Relaxed structures from a DFT study of Sn on C's site next to interstitial C in C (Fd-3m)

They can include metastable forms and reference structures, such as a clean host or a free molecule. Learned potentials proposed many of the starting structures, and made any amorphous part.

A periodic cell (C256Sn, charge +1, net moment 1 μB), relaxed in HSE06:
257
Lattice="-7.0907 7.0907 7.0907 7.0907 -7.0907 7.0907 7.0907 7.0907 -7.0907" pbc="T T T"
C 7.052 5.361 -5.321
C 6.198 4.438 -4.434
C 4.428 6.206 -4.427
C 6.192 7.985 -4.428
C 4.431 9.747 -4.428
C 5.315 5.318 -3.544
C 3.549 7.096 -3.539
C 5.311 8.864 -3.54
C 4.434 4.424 -2.665
C 7.973 4.439 -2.667
C 2.672 6.215 -2.654
C 6.201 6.204 -2.66
C 4.431 7.979 -2.654
C 5.323 3.531 -1.787
C 8.861 3.547 -1.777
C 1.784 3.55 -1.772
C 3.55 5.307 -1.779
C 7.09 5.311 -1.78
C 1.782 7.099 -1.761
C 5.316 7.084 -1.772
C 3.543 8.867 -1.768
C 10.578 1.739 -1.71
C 2.657 0.898 -0.895
C 13.28 0.889 -0.88
C 0.908 2.663 -0.864
C 4.435 2.654 -0.895
C 7.978 2.651 -0.889
C 11.52 2.657 -0.873
C 2.666 4.424 -0.887
C 6.21 4.403 -0.908
C 0.896 6.214 -0.876
C 4.44 6.172 -0.901
C 2.67 7.99 -0.871
C 6.203 7.966 -0.883
C 4.406 9.76 -0.882
C 9.703 0.876 -0.838
C 3.542 0.022 -0.014
C 7.088 0.007 0.002
C 10.623 -0.013 0.023
C 1.779 1.778 0.007
C 5.321 1.773 -0.007
C 8.844 1.766 0.022
C 12.402 1.773 0.008
C 3.549 3.533 -0.003
C 7.098 3.529 -0.009
C 0 3.55 0.012
C 1.773 5.302 0.001
C 5.333 5.264 -0.03
C 3.55 7.035 -0.008
C 0.011 7.099 0.01
C 7.11 7.064 -0.019
C 5.304 8.847 0.023
C 1.746 8.9 -0.026
C 2.483 9.992 0.711
C 6.259 6.09 0.836
C 6.206 -0.862 0.88
C 9.743 -0.894 0.901
C 13.269 -0.868 0.891
C 2.642 -0.848 0.87
C 0.877 0.898 0.885
C 4.431 0.896 0.881
C 7.968 0.888 0.899
C 11.512 0.886 0.895
C 6.209 2.649 0.882
C -0.891 2.661 0.891
C 2.662 2.654 0.89
C 9.752 2.651 0.891
C 0.885 4.424 0.894
C 4.438 4.403 0.879
C 8.001 4.399 0.879
C -0.882 6.215 0.9
C 2.66 6.165 0.888
C 4.538 7.786 0.885
C 0.901 7.99 0.898
C 0.818 11.599 0.87
C 3.371 9.554 1.601
C 5.427 6.91 1.707
C 1.673 10.755 1.738
C 10.634 -1.777 1.782
C 3.528 -1.712 1.756
C 7.105 -1.743 1.772
C 1.758 0.022 1.77
C 5.319 0.016 1.77
C 8.865 0.005 1.781
C 12.394 0.01 1.777
C -0.009 1.776 1.775
C 3.545 1.774 1.773
C 7.089 1.77 1.778
C 10.635 1.772 1.777
C -1.776 3.543 1.776
C 1.769 3.533 1.777
C 5.323 3.526 1.77
C 8.878 3.529 1.772
C -0.007 5.307 1.778
C 3.549 5.276 1.777
C 7.129 5.259 1.759
C 1.764 7.036 1.778
C -1.767 7.096 1.777
C 0.004 8.867 1.771
C -1.775 10.632 1.78
C 3.7 8.331 1.927
C 6.408 7.754 2.458
C 8.027 6.15 2.65
C 0.89 9.76 2.634
C 9.753 -2.657 2.664
C 2.589 -2.555 2.655
C 6.227 -2.6 2.659
C 0.858 -0.851 2.658
C 4.428 -0.856 2.656
C 7.988 -0.869 2.664
C 2.653 0.896 2.659
C 6.205 0.893 2.663
C 9.753 0.888 2.664
C 4.432 2.65 2.66
C 0.878 2.654 2.663
C 7.983 2.651 2.66
C -0.893 4.424 2.662
C 2.651 4.403 2.666
C 6.218 4.398 2.656
C 4.451 6.115 2.679
C -2.655 6.206 2.656
C 0.872 6.173 2.668
C -0.882 7.979 2.659
C -2.656 9.747 2.659
C 2.658 7.786 2.766
C 1.736 -1.718 3.547
C 5.321 -1.735 3.549
C -0.016 0.016 3.548
C 3.542 0.016 3.547
C 1.765 1.773 3.549
C 5.317 1.772 3.545
C 8.867 1.772 3.548
C -3.539 3.541 3.544
C 7.095 3.531 3.542
C -1.772 5.318 3.543
C 7.151 7.022 3.519
C 0 7.084 3.543
C 1.796 8.847 3.532
Sn 5.232 8.84 3.46
C -1.768 8.864 3.539
C -3.543 10.634 3.543
C 0.004 10.638 3.539
C 7.14 -3.483 3.558
C 3.482 -3.404 3.576
C 8.884 -1.749 3.551
C 7.097 0.011 3.55
C -0.015 3.531 3.551
C 3.542 3.526 3.551
C 1.742 5.264 3.561
C 5.329 5.267 3.556
C 3.479 6.91 3.655
C 8.015 -2.617 4.435
C 2.652 -0.862 4.434
C 6.212 -0.865 4.439
C 0.878 0.89 4.435
C 4.435 0.893 4.433
C 7.982 0.893 4.438
C 2.654 2.649 4.437
C -0.898 2.654 4.437
C 6.201 2.653 4.429
C 9.749 2.663 4.43
C -2.662 4.438 4.426
C 0.864 4.403 4.438
C 4.428 4.398 4.446
C 7.976 4.429 4.419
C -0.888 6.204 4.429
C 6.201 6.178 4.429
C -2.656 7.985 4.42
C 0.889 7.966 4.431
C -0.881 9.744 4.421
C 2.656 9.749 4.428
C -4.427 9.752 4.428
C 4.43 -2.6 4.455
C 2.608 6.09 4.487
C 6.345 -4.246 4.573
C 4.23 7.754 4.636
C 7.115 -5.299 5.343
C 7.1 -1.751 5.328
C 3.544 -1.743 5.333
C 1.774 0.007 5.316
C 5.323 0.011 5.325
C -0.008 1.769 5.324
C 3.55 1.77 5.317
C 7.083 1.778 5.311
C -1.78 3.547 5.322
C 1.763 3.529 5.326
C 5.315 3.531 5.323
C 8.855 3.562 5.298
C -0.008 5.311 5.318
C 7.087 5.314 5.315
C -3.549 5.361 5.28
C -1.771 7.106 5.303
C 1.753 7.064 5.338
C -3.543 8.867 5.31
C 0.005 8.86 5.311
C 5.331 -3.483 5.368
C 3.532 5.259 5.357
C 5.292 7.022 5.379
C -4.448 4.508 6.137
C 2.665 -2.659 6.202
C 6.207 -2.617 6.243
C 0.897 -0.897 6.19
C 4.436 -0.869 6.216
C 2.671 0.888 6.196
C 6.21 0.893 6.21
C 0.883 2.651 6.206
C 4.432 2.651 6.211
C 7.952 2.672 6.179
C -0.894 4.439 6.201
C 2.651 4.399 6.229
C 6.191 4.429 6.204
C -2.66 6.24 6.176
C 0.872 6.194 6.216
C -0.883 7.981 6.197
C 4.422 6.15 6.255
C -3.58 3.664 6.991
C 7.077 -7.078 7.089
C 3.546 -3.546 7.094
C 1.782 -1.782 7.086
C 5.323 -1.749 7.112
C 3.553 0.006 7.093
C 1.794 1.766 7.072
C 5.32 1.772 7.095
C -0.005 3.546 7.089
C 3.544 3.529 7.106
C 7.07 3.562 7.083
C 1.767 5.308 7.101
C 5.306 5.297 7.117
C -5.34 5.363 7.069
C -1.771 5.373 7.055
C 0.934 0.876 7.931
C -2.663 4.536 7.908
C 4.436 -2.657 7.981
C 2.673 -0.894 7.971
C 4.436 0.888 7.981
C -0.89 2.658 7.974
C 2.663 2.651 7.98
C 6.202 2.663 7.977
C 0.883 4.432 7.984
C 4.429 4.417 7.994
C 0.062 1.739 8.806
C -1.743 3.686 8.801
C 3.554 -1.777 8.862
C 1.795 -0.013 8.851
C 3.549 1.772 8.863
C 1.775 3.545 8.865
C -2.868 3.1 9.542
C 2.675 -2.673 9.747
C 2.667 0.886 9.74
C 0.899 2.657 9.748
C 1.799 -1.794 10.625
C 3.549 0.01 10.622
C 1.78 1.773 10.63
C 2.663 -0.868 11.497
C 0.892 0.889 11.508
C 1.77 0.013 12.396
C 0.871 -0.863 13.281

A periodic cell (C256Sn, net moment 2 μB), relaxed in r2SCAN:
257
Lattice="-7.1201 7.1201 7.1201 7.1201 -7.1201 7.1201 7.1201 7.1201 -7.1201" pbc="T T T"
C 7.086 5.38 -5.343
C 6.226 4.456 -4.453
C 4.447 6.231 -4.446
C 6.216 8.018 -4.446
C 4.448 9.787 -4.447
C 5.338 5.338 -3.562
C 3.564 7.125 -3.554
C 5.331 8.9 -3.555
C 4.452 4.437 -2.682
C 8.005 4.459 -2.679
C 2.684 6.238 -2.667
C 6.226 6.229 -2.673
C 4.449 8.01 -2.665
C 2.671 9.793 -2.668
C 5.346 3.543 -1.797
C 1.791 3.562 -1.78
C 8.9 3.561 -1.789
C 3.566 5.319 -1.795
C 7.12 5.332 -1.789
C 1.79 7.127 -1.767
C 5.336 7.109 -1.782
C 3.559 8.903 -1.773
C 10.624 1.745 -1.727
C 2.668 0.903 -0.899
C 13.335 0.893 -0.886
C 0.913 2.67 -0.866
C 4.454 2.663 -0.9
C 8.013 2.662 -0.896
C 11.568 2.668 -0.881
C 2.676 4.437 -0.894
C 6.236 4.418 -0.913
C 0.899 6.236 -0.88
C 4.455 6.182 -0.919
C 2.687 8.014 -0.873
C 6.224 7.998 -0.885
C 4.425 9.799 -0.881
C 9.745 0.882 -0.847
C 3.556 0.025 -0.015
C 7.119 0.01 0.001
C 10.668 -0.013 0.02
C 14.226 0.013 -0.004
C 1.788 1.787 0.009
C 5.344 1.78 -0.008
C 8.882 1.774 0.019
C 12.452 1.78 0.005
C 3.564 3.545 -0.005
C 7.129 3.542 -0.011
C -0.001 3.562 0.012
C 1.778 5.316 -0.001
C 5.356 5.28 -0.033
C 3.571 7.039 -0.03
C 0.012 7.127 0.011
C 7.137 7.092 -0.019
C 1.779 8.934 0
C 5.316 8.879 0.028
C 6.28 6.113 0.839
C 2.545 10.025 0.766
C 6.235 -0.86 0.882
C 9.784 -0.896 0.903
C 13.327 -0.874 0.894
C 2.654 -0.847 0.875
C 0.88 0.903 0.889
C 4.451 0.901 0.884
C 8.004 0.894 0.901
C 11.56 0.889 0.897
C 2.674 2.663 0.894
C 6.236 2.66 0.885
C 9.793 2.663 0.894
C 0.885 4.437 0.896
C 4.457 4.417 0.881
C 8.034 4.417 0.883
C -0.888 6.238 0.904
C 2.664 6.177 0.885
C 4.526 7.789 0.863
C 0.906 8.014 0.908
C -0.889 9.793 0.892
C 0.832 11.641 0.88
C 5.442 6.939 1.706
C 3.454 9.582 1.677
C 10.678 -1.785 1.788
C 3.542 -1.708 1.763
C 7.14 -1.741 1.782
C 1.764 0.025 1.777
C 5.342 0.021 1.778
C 8.904 0.008 1.788
C 12.446 0.008 1.783
C -0.011 1.783 1.782
C 3.561 1.782 1.782
C 7.121 1.778 1.785
C 10.679 1.779 1.784
C 1.775 3.545 1.784
C 5.346 3.539 1.777
C 8.915 3.544 1.779
C -0.016 5.319 1.787
C 3.561 5.292 1.782
C 7.157 5.28 1.765
C 1.749 7.039 1.792
C -1.775 7.124 1.785
C 0.007 8.903 1.78
C -1.781 10.676 1.786
C 1.696 10.797 1.753
C 3.667 8.301 1.887
C 6.42 7.789 2.468
C 0.899 9.799 2.646
C 9.793 -2.668 2.673
C 2.598 -2.55 2.676
C 6.26 -2.593 2.668
C 4.447 -0.853 2.668
C 8.025 -0.867 2.675
C 0.859 -0.85 2.671
C 2.663 0.901 2.671
C 6.234 0.899 2.675
C 9.795 0.893 2.675
C 0.879 2.663 2.674
C 4.452 2.66 2.673
C 8.018 2.662 2.672
C -0.902 4.437 2.672
C 2.661 4.417 2.677
C 6.245 4.415 2.668
C 4.467 6.135 2.688
C -2.667 6.231 2.667
C 0.861 6.182 2.676
C 8.057 6.177 2.663
C 2.643 7.789 2.746
C -0.886 8.01 2.67
C -2.667 9.787 2.668
C 7.172 7.055 3.529
C 1.808 8.879 3.536
Sn 5.23 8.894 3.45
C 7.165 -3.5 3.577
C 3.502 -3.376 3.585
C 8.921 -1.756 3.565
C 1.739 -1.716 3.561
C 5.348 -1.731 3.568
C -0.018 0.017 3.561
C 3.557 0.021 3.563
C 7.129 0.015 3.567
C 1.772 1.78 3.565
C 5.343 1.78 3.564
C 8.906 1.78 3.565
C -0.018 3.543 3.567
C 3.557 3.539 3.567
C 7.127 3.546 3.559
C -3.555 3.555 3.56
C -1.782 5.338 3.558
C 1.746 5.28 3.577
C 5.348 5.288 3.569
C -0.002 7.109 3.557
C -1.775 8.9 3.552
C 0.006 10.681 3.552
C 3.485 6.939 3.663
C 8.046 -2.63 4.45
C 8.011 4.446 4.441
C -2.674 4.456 4.446
C -0.893 6.229 4.447
C 6.225 6.203 4.446
C -2.667 8.018 4.437
C 0.894 7.998 4.445
C -0.884 9.784 4.437
C 2.673 9.796 4.437
C 4.448 -2.593 4.481
C 2.662 -0.86 4.455
C 6.239 -0.863 4.46
C 0.88 0.895 4.455
C 4.454 0.899 4.454
C 8.019 0.897 4.459
C -0.904 2.664 4.457
C 2.665 2.66 4.456
C 6.232 2.664 4.453
C 0.867 4.418 4.456
C 4.447 4.415 4.465
C 2.619 6.113 4.501
C 6.372 -4.279 4.592
C 4.247 7.789 4.641
C 7.129 -1.758 5.35
C 1.78 0.009 5.34
C 5.347 0.015 5.35
C -0.011 1.776 5.348
C 3.565 1.778 5.341
C 7.121 1.786 5.342
C 1.768 3.542 5.35
C 5.339 3.546 5.348
C -1.789 3.561 5.347
C 8.897 3.575 5.327
C -0.009 5.332 5.34
C 7.116 5.337 5.337
C -3.564 5.38 5.306
C -1.779 7.137 5.323
C -3.559 8.903 5.33
C 0.007 8.896 5.329
C 7.147 -5.315 5.368
C 5.356 -3.5 5.386
C 3.561 -1.741 5.361
C 3.545 5.28 5.378
C 1.76 7.092 5.357
C 5.308 7.055 5.392
C 2.677 -2.668 6.227
C 0.899 -0.9 6.216
C 4.454 -0.867 6.246
C 2.68 0.894 6.224
C 6.238 0.897 6.239
C 0.884 2.662 6.233
C 4.452 2.662 6.238
C 8.001 2.68 6.222
C 6.221 4.446 6.232
C -4.461 4.521 6.173
C -0.899 4.459 6.226
C 0.876 6.221 6.24
C -2.67 6.27 6.2
C -0.886 8.015 6.22
C 6.229 -2.63 6.267
C 2.662 4.417 6.254
C 4.442 6.177 6.277
C -3.588 3.677 7.037
C 3.561 -3.561 7.121
C 1.789 -1.79 7.115
C 5.345 -1.756 7.141
C 3.567 0.008 7.125
C 1.799 1.774 7.103
C 5.344 1.78 7.127
C 3.558 3.544 7.135
C -0.01 3.561 7.121
C 7.106 3.575 7.117
C 1.774 5.33 7.13
C 5.329 5.319 7.145
C -5.36 5.385 7.101
C -1.78 5.404 7.079
C -2.664 4.57 7.938
C 6.224 -4.45 8.014
C 4.453 -2.668 8.014
C 2.682 -0.896 8.005
C 0.932 0.882 7.966
C 4.454 0.893 8.015
C -0.904 2.676 8.013
C 2.673 2.663 8.013
C 4.448 4.436 8.026
C 0.886 4.452 8.017
C 0.053 1.745 8.845
C -1.755 3.744 8.843
C 5.333 -3.565 8.903
C 3.567 -1.785 8.899
C 1.8 -0.013 8.888
C 3.563 1.779 8.9
C 1.78 3.559 8.902
C -2.825 3.167 9.635
C 2.685 -2.684 9.789
C 2.677 0.889 9.781
C 0.899 2.668 9.789
C 1.804 -1.801 10.669
C 3.563 0.008 10.667
C 1.784 1.78 10.673
C 3.562 3.555 10.674
C 2.674 -0.874 11.547
C 0.893 0.893 11.556
C 2.673 2.67 11.564
C 1.776 0.013 12.446
C 0.876 -0.868 13.337

A periodic cell (C256Sn, net moment 2 μB), relaxed in HSE06:
257
Lattice="-7.0907 7.0907 7.0907 7.0907 -7.0907 7.0907 7.0907 7.0907 -7.0907" pbc="T T T"
C 7.055 5.36 -5.321
C 6.2 4.438 -4.435
C 4.428 6.207 -4.429
C 6.189 7.987 -4.429
C 4.428 9.748 -4.429
C 5.315 5.317 -3.548
C 3.549 7.097 -3.541
C 5.308 8.865 -3.541
C 4.433 4.42 -2.672
C 7.972 4.442 -2.668
C 2.672 6.214 -2.656
C 6.2 6.205 -2.662
C 4.43 7.979 -2.654
C 2.659 9.754 -2.658
C 1.782 3.549 -1.774
C 5.323 3.53 -1.791
C 8.863 3.548 -1.782
C 3.55 5.298 -1.789
C 7.089 5.312 -1.782
C 1.782 7.099 -1.761
C 5.313 7.081 -1.775
C 3.543 8.867 -1.766
C 10.579 1.742 -1.72
C 2.656 0.9 -0.896
C 13.279 0.891 -0.884
C 0.909 2.66 -0.863
C 4.434 2.653 -0.897
C 7.979 2.653 -0.893
C 11.52 2.659 -0.879
C 2.664 4.42 -0.891
C 6.21 4.401 -0.91
C 0.895 6.212 -0.877
C 4.436 6.158 -0.916
C 2.674 7.982 -0.87
C 6.198 7.966 -0.882
C 4.406 9.76 -0.877
C 9.704 0.879 -0.844
C 3.541 0.026 -0.015
C 7.089 0.011 0
C 10.623 -0.011 0.019
C 1.78 1.78 0.009
C 5.321 1.774 -0.008
C 8.844 1.768 0.019
C 12.4 1.774 0.004
C -0.002 3.549 0.011
C 3.548 3.532 -0.005
C 7.098 3.529 -0.011
C 1.77 5.296 -0.002
C 5.332 5.26 -0.034
C 3.554 7.012 -0.032
C 0.011 7.099 0.01
C 7.106 7.064 -0.019
C 5.293 8.843 0.028
C 1.77 8.897 -0.002
C 6.254 6.089 0.834
C 2.53 9.985 0.758
C 6.208 -0.856 0.878
C 9.743 -0.891 0.898
C 13.271 -0.869 0.889
C 2.643 -0.843 0.871
C 0.875 0.9 0.884
C 4.431 0.899 0.88
C 7.97 0.891 0.897
C 11.512 0.887 0.892
C 2.662 2.654 0.89
C 6.209 2.65 0.881
C 9.752 2.653 0.889
C 0.88 4.42 0.892
C 4.437 4.401 0.877
C 8 4.401 0.878
C -0.885 6.214 0.9
C 2.653 6.154 0.881
C 4.509 7.759 0.856
C 0.901 7.982 0.903
C -0.886 9.754 0.887
C 0.828 11.595 0.875
C 5.417 6.911 1.699
C 3.438 9.545 1.666
C 1.688 10.753 1.746
C 10.634 -1.776 1.779
C 3.527 -1.703 1.755
C 7.11 -1.732 1.773
C 1.756 0.026 1.769
C 5.319 0.021 1.77
C 8.867 0.01 1.779
C 12.394 0.01 1.775
C -0.012 1.777 1.774
C 3.546 1.776 1.774
C 7.09 1.772 1.777
C 10.635 1.773 1.776
C 1.766 3.532 1.776
C 5.323 3.527 1.769
C 8.877 3.531 1.771
C -0.017 5.298 1.778
C 3.545 5.272 1.773
C 7.127 5.26 1.758
C 1.74 7.012 1.783
C -1.769 7.097 1.777
C 0.006 8.867 1.771
C -1.774 10.633 1.778
C 3.653 8.266 1.881
C 6.394 7.757 2.455
C 0.895 9.76 2.634
C 9.752 -2.656 2.662
C 6.234 -2.582 2.657
C 2.587 -2.54 2.664
C 7.992 -0.862 2.663
C 0.854 -0.845 2.659
C 4.428 -0.85 2.657
C 2.652 0.899 2.66
C 6.207 0.896 2.663
C 9.753 0.891 2.663
C 0.875 2.653 2.663
C 4.433 2.651 2.661
C 7.984 2.653 2.661
C -0.9 4.42 2.661
C 2.649 4.401 2.665
C 6.218 4.399 2.656
C 4.447 6.115 2.675
C -2.657 6.207 2.656
C 0.856 6.158 2.664
C 8.022 6.153 2.651
C 2.627 7.759 2.737
C -0.883 7.979 2.658
C -2.657 9.748 2.657
Sn 5.21 8.858 3.438
C 1.73 -1.708 3.547
C 8.883 -1.747 3.549
C -0.019 0.019 3.546
C 3.542 0.021 3.548
C 1.763 1.774 3.549
C 5.32 1.774 3.548
C 8.868 1.774 3.549
C -3.541 3.542 3.545
C 7.097 3.533 3.544
C -1.776 5.317 3.543
C 7.142 7.027 3.516
C -0.003 7.081 3.541
C 1.799 8.843 3.521
C -1.769 8.865 3.537
C 0.005 10.638 3.537
C 7.136 -3.483 3.56
C 3.485 -3.362 3.574
C 5.325 -1.724 3.553
C 7.099 0.016 3.552
C -0.019 3.53 3.551
C 3.541 3.527 3.551
C 1.738 5.26 3.56
C 5.326 5.268 3.554
C 3.471 6.911 3.645
C 8.013 -2.617 4.431
C 2.65 -0.856 4.436
C 6.213 -0.859 4.441
C 0.875 0.892 4.436
C 4.435 0.896 4.435
C 7.985 0.895 4.44
C -0.901 2.654 4.438
C 2.653 2.65 4.437
C 6.206 2.655 4.434
C -2.664 4.438 4.428
C 0.862 4.401 4.438
C 4.428 4.399 4.446
C 7.977 4.429 4.422
C -0.891 6.205 4.428
C 6.199 6.18 4.427
C -2.657 7.987 4.418
C 0.89 7.966 4.426
C -0.881 9.745 4.418
C 2.662 9.757 4.418
C 4.429 -2.582 4.463
C 2.606 6.089 4.483
C 6.347 -4.258 4.575
C 4.227 7.757 4.622
C 7.118 -5.293 5.346
C 7.099 -1.75 5.327
C 3.545 -1.732 5.339
C 1.772 0.011 5.317
C 5.323 0.016 5.327
C -0.012 1.77 5.325
C 3.549 1.772 5.319
C 7.091 1.779 5.319
C -1.782 3.547 5.324
C 1.76 3.529 5.327
C 5.316 3.533 5.325
C 8.859 3.561 5.305
C -0.01 5.312 5.317
C 7.086 5.316 5.314
C -3.549 5.36 5.284
C -1.773 7.11 5.3
C 1.753 7.064 5.334
C -3.545 8.867 5.307
C 0.006 8.86 5.307
C 5.332 -3.483 5.364
C 3.53 5.26 5.355
C 5.288 7.027 5.37
C -4.444 4.504 6.147
C 2.665 -2.655 6.2
C 6.203 -2.617 6.241
C 0.895 -0.895 6.19
C 4.435 -0.862 6.22
C 2.668 0.891 6.198
C 6.211 0.895 6.213
C 0.879 2.652 6.207
C 4.432 2.653 6.212
C 7.966 2.67 6.195
C -0.896 4.442 6.2
C 2.65 4.401 6.228
C 6.194 4.429 6.205
C -2.66 6.245 6.173
C 0.871 6.196 6.213
C -0.883 7.983 6.194
C 4.423 6.153 6.25
C -3.573 3.663 7.007
C -1.772 5.383 7.049
C 7.076 -7.077 7.087
C 3.545 -3.545 7.091
C 1.78 -1.781 7.085
C 5.321 -1.747 7.112
C 3.551 0.01 7.095
C 1.79 1.768 7.073
C 5.321 1.774 7.097
C -0.011 3.548 7.091
C 3.543 3.531 7.105
C 7.077 3.561 7.088
C 1.766 5.31 7.099
C 5.307 5.298 7.115
C -5.338 5.363 7.072
C 0.927 0.879 7.932
C -2.655 4.55 7.905
C 6.197 -4.43 7.98
C 4.433 -2.656 7.98
C 2.67 -0.891 7.971
C 4.435 0.891 7.982
C -0.901 2.667 7.981
C 2.661 2.653 7.98
C 0.881 4.435 7.984
C 4.429 4.419 7.992
C 0.052 1.742 8.807
C -1.745 3.729 8.804
C 5.31 -3.549 8.866
C 3.551 -1.776 8.862
C 1.79 -0.011 8.852
C 3.547 1.773 8.863
C 1.772 3.546 8.864
C -2.814 3.156 9.595
C 2.673 -2.672 9.748
C 2.664 0.887 9.74
C 0.893 2.659 9.748
C 1.796 -1.793 10.626
C 3.547 0.01 10.622
C 1.775 1.774 10.628
C 3.547 3.541 10.629
C 2.661 -0.869 11.499
C 0.888 0.891 11.508
C 2.661 2.661 11.516
C 1.768 0.014 12.395
C 0.872 -0.863 13.281
